tetragonal VFeAl [I4mm] by r²SCAN -> interband ε2 (0.5 eV) 26, interband ε2 (0.75 eV) 40, interband ε2 (1 eV) 38, interband ε2 (1.25 eV) 17, interband ε2 (1.5 eV) 24, interband ε2 (2 eV) 21
Ag4AuZn5 [P4/mmm] by r²SCAN -> interband ε2 (0.5 eV) 30, interband ε2 (0.75 eV) 8.1, interband ε2 (1 eV) 3.5, interband ε2 (1.25 eV) 1.9, interband ε2 (1.5 eV) 1.4, interband ε2 (2 eV) 3.3
ZrRuGa [P-62m] by r²SCAN -> interband ε2 (3 eV) 22, interband ε2 (5 eV) 9.7
Ba2AgTl3 [Cm] by r²SCAN -> interband ε2 (3 eV) 12, interband ε2 (5 eV) 3.8
cubic NiPdZnIn [F-43m] by r²SCAN -> interband ε2 (0.5 eV) 7.8, interband ε2 (0.75 eV) 3.1, interband ε2 (1 eV) 3.5, interband ε2 (1.25 eV) 6.4, interband ε2 (1.5 eV) 8.9, interband ε2 (2 eV) 9.3
Zn5Ga4Al2 [C2/m] by r²SCAN -> interband ε2 (3 eV) 11, interband ε2 (5 eV) 2.1
Ba2Zn4AlGe3 [P-4m2] by r²SCAN -> interband ε2 (0.5 eV) 42, interband ε2 (0.75 eV) 22, interband ε2 (1 eV) 18, interband ε2 (1.25 eV) 14, interband ε2 (1.5 eV) 14, interband ε2 (2 eV) 19
monoclinic Y₃Au₄Ga₇ [C2/m] by r²SCAN -> interband ε2 (3 eV) 12, interband ε2 (5 eV) 7.7